Calculated properties

Compound & System & Theory & Shortest distance from the molecule's Ru to the surface's Ru [Å] \\
\hline
Ru(0001) surface covered by a quarter monolayer of oxygen on hcp sites in a (2×2) pattern & tricarbonyl(trimethylenemethane)ruthenium adsorbed, supercell area of 1.01 nm² & r2SCAN+rVV10 & 2.71 \\